Simulation summary

compound, space group, system, functional, result
HfTa2C2, R-3m, -, DFT-r2SCAN, mean atomic volume 13.3 Å³ per atom
intermetallic Ti2Nb3Mo4(110) surface, "I4/mmm, #139", -, DFT-r2SCAN, electron work function 4.60 eV
intermetallic LiPd7(111) surface, "Fm-3m, #225", -, DFT-r2SCAN, γ_surf 1.48 J/m²
holmium cadmium sulfide Ho4CdS2, "Cmcm, #63", -, DFT-r2SCAN, crystallographic density Dx 8.17 g cm⁻³; E_hull (compound itself excluded from the hull) 0 meV per atom; DOS at EF 0.64 per eV per atom
hafnium titanium oxide HfTiO4, "P2/c, #13", -, r2SCAN+U, mean atomic volume 11.1 Å³ per atom
calcium titanium oxide CaTiO3, "R-3, #148", -, "HSE06 (on a learned potential's structures, which DFT didn't relax again where its forces were small, with any size correction from that potential's own relaxations, and in HSE06's lattice)", hydrogen interstitial migration energy along the most favorable pathway (HSE06) 0.856 eV
marcasite FeS2, Pnnm, -, DFT-HSE06, calculated Eg 2.24 eV
calcium magnesium copper phosphide Ca3Mg2Cu2P4, "P-3m1, #164", -, HSE06 with spin-orbit coupling, difference between the direct and fundamental band gaps (HSE06+SOC) 1.02 eV; HSE06 energy gap without minus with spin-orbit interaction 0.01 eV
barium indium phosphide BaInP, "Pnma, #62", -, DFT-r2SCAN, mean atomic volume 30.3 Å³ per atom
intermetallic Ti5Mn7(0001) surface, "P-3m1, #164", -, DFT-r2SCAN, γ_surf 2.33 J/m²
hafnium carbide Hf6C5, "C2/m, #12", -, DFT-r2SCAN, magnetic moment 0.00 μ_B/atom
lutetium zirconium oxide Lu4Zr3O12, "P-1, #2", -, DFT-r2SCAN, mean atomic volume 12.7 Å³ per atom
barium zinc nitride Ba4Zn4N, "I4/mmm, #139", -, r2SCAN+rVV10, shear modulus 13 GPa; Young's modulus 34 GPa
Ba4TiBi4, P-43n, -, DFT-HSE06, calculated direct gap Eg^dir 1.36 eV; calculated electronic band gap Eg with SOC included 0.93 eV
barium silver germanide BaAg2Ge2, "I4/mmm, #139", (103) facet, DFT-r2SCAN, electron work function 3.45 eV
CNGS (Ca3Ga3NbSi2O14), -, -, DFT-r2SCAN, mean atomic volume 12.3 Å³ per atom